InP (indium monophosphide), phosphorus-site vacancy next to nitrogen on the phosphorus site, charge -1, atom: P with 4 In at 2.54 to 2.63 Å, 4.1 Å from the defect / r²SCAN / Bader charge of P (ground state): -0.84 e / change in the Bader charge of P (from the perfect crystal): -0.02 e